{"compound": "Ga3S3Se", "space_group": "#217", "method": "r²SCAN", "theoretical density [g/cm³]": 4.80, "decomposition energy (negative if stable) [meV/atom]": 219, "cohesive energy Ec [eV/atom]": 3.40, "DOS at the Fermi level [per eV per atom]": 0.24}
{"compound": "As3Cd2PSi2", "space_group": "#5", "method": "r2SCAN+D4", "theoretical density [g/cm³]": 4.85, "decomposition energy (negative if stable) [meV/atom]": 3}
{"compound": "Dy5Zn3", "space_group": "P4/mmm", "method": "r²SCAN", "theoretical density [g/cm³]": 8.44, "decomposition energy (negative if stable) [meV/atom]": 28, "DOS at the Fermi level [per eV per atom]": 1.00}
{"compound": "InK2NaP2", "space_group": "#72", "method": "r²SCAN", "theoretical density [g/cm³]": 2.81, "decomposition energy (negative if stable) [meV/atom]": -51, "cohesive energy Ec [eV/atom]": 2.58, "experimental value": "InK2NaP2 (phase not stated): density 2.813 g/cm³ (orthorhombic, X-ray density)"}